First-principles data

When the Si–O bond-breaking reaction of the SiO$_{2}$ model cluster Si(OH)$_{3}$-OSi(OH)$_{3}$ with HF and H$_{3}$PO$_{4}$ in water (reactants plus 3 explicit H2O, preformed etchant complex conc. 1 M, associative mechanism) is calculated with ωB97M-V/SMD//B3LYP-D4 (remark: this method missed its lab check; in ωB97M-V/SMD it lies below a neighboring minimum, so is no barrier from that side), the Gibbs energy of the second transition state relative to the separated reactants (H transfer, 25 °C) is 33.4 kJ/mol.
When the aqueous cleavage of the Ti-N bond of Ti(OOH)(OH)2-NHTi(OH)3 (a cluster model of titanium nitride in peroxide) by H3PO4 (3 further explicit waters, etchant at 1 mol/L, a path on which the metal first binds the new group) is calculated with PBE0-D3(BJ)/SMD//B3LYP-D4 (remark: this method missed its lab check; in ωB97M-V/SMD it lies below a neighboring minimum, so is no barrier from that side; includes the metal's uptake of water; the metal may hold too few waters; forms with a further bridge, which can be much lower, were left out), the Gibbs energy of the second transition state relative to the separated reactants (H transfer, 25 °C) is 6.9 kJ/mol.
We ran ωB97M-V/SMD//B3LYP-D4 on the aqueous cleavage of the Si-O bond of Si(CH2NH2)(OH)2-OSiH3 (a cluster model of a low-k film or a silane's monolayer) by HF with H3O⁺ (reactants plus 3 explicit H2O, preformed etchant complex conc. 1 M, associative mechanism) (remark: this method missed its lab check; in ωB97M-V/SMD it lies below a neighboring minimum, so is no barrier from that side) and found that its Gibbs energy of the second transition state relative to the separated reactants (H transfer, 25 °C) is -60.7 kJ/mol.
We ran PBE0-D3(BJ)/SMD//B3LYP-D4 on the aqueous cleavage of the Si-N bond of Si(SiH3)(NH2)2-NHSiH3 (a cluster model of silicon-rich nitride) by acid hydrolysis with H3O⁺ (with 3 extra explicit water molecules and 1 M etchant, via an associative route) (remark: this method missed its lab check; in ωB97M-V/SMD it lies below a neighboring minimum, so is no barrier from that side) and found that its Gibbs energy of the second transition state relative to the separated reactants (H transfer, 25 °C) is -15.2 kJ/mol and its Gibbs energy of the third transition state relative to the separated reactants (H transfer, 25 °C) is -6.0 kJ/mol.